According to DFT-r2SCAN, gold indium fluoride (AuInF6) (P41212) has a mean Bader effective charge QB of Au of 1.56 e, a mean Bader effective charge QB of In of 2.27 e and a mean Bader effective charge QB of F of -0.64 e.

At the DFT-r2SCAN level, ZrRu3Ga2 intermetallic (P-3m1) shows a bare Drude plasma energy of 4.26 eV, a minimum unscreened plasma energy over polarizations of 3.75 eV, a lowest plasmon frequency of 20.85 eV, a fraction of incident sunlight absorbed by an opaque specimen of 49 %, a visible light transmission (VLT) through a 10 nm film of 25 % and a hyperbolic bandwidth of 0.00 eV.

According to DFT-r2SCAN, cesium zinc gallium fluoride (CsZnGaF6) (Imma) has a splitting of the top two valence bands of 0.69 eV.

At the DFT-r2SCAN level, Pt5Ag3 intermetallic (Amm2) shows a reflectance at 450 nm of 61 %, a reflectance at 550 nm of 67 %, a reflectance at 633 nm of 69 % and a reflectance at 650 nm of 69 %.